VPdPt [Pmmm, #47] / r2SCAN / a-axis lattice constant 2.716 angstrom / b-axis length 3.791 angstrom / c 8.299 angstrom / mass density 13.70 g/cc / average distance from each atom to its closest neighbor 2.680 angstrom
Ag2InF5 [Cmcm, #63], +0.5% biaxial strain in the (010) plane / HSE06 / calculated band gap 2.9 eV
MoRu3 [Pmm2, #25], +2% uniaxial strain along [010] / PET-OMat-S (machine-learned potential) / mean atomic volume 14 Å³ per atom
V15Cr [Cmmm, #65] / PET-OMat-S (machine-learned potential) (remark: without LO-TO splitting) / top zone-centre optical mode 268 1/cm
TiMo3S6Te2 [P3m1], on the lattice of ZrMo3S6Te2 / LAK / N(E) within ~0.4 eV of E_F 0.241 states/eV per atom
Zr5S4Se6 [P3m1] / rev-vdW-DF2 / mean atomic volume 24 Å³ per atom
MnPd2Sn [Fm-3m, #225] / LDA / ΔH_f -0.3 eV atom⁻¹
NbMo7 [P4/mmm, #123], at 5 GPa / MS0 / mean atomic volume 16 Å³ per atom